amorphous InGaZnO4, Ga atom (bonded to 4 O; 3.80 Å from the defect) at an O vacancy (charge 0; the missing O was bonded to 2 In and 1 Zn; nearest metals Zn at 1.7 Å, In at 1.8 Å, In at 2.2 Å, Zn at 2.7 Å and Zn at 3.1 Å) by LAK on r2SCAN geometries (remark: such values missed their lab check; a learned potential made the glass) => ⁷¹Ga QCC (C_Q) 14.1 MHz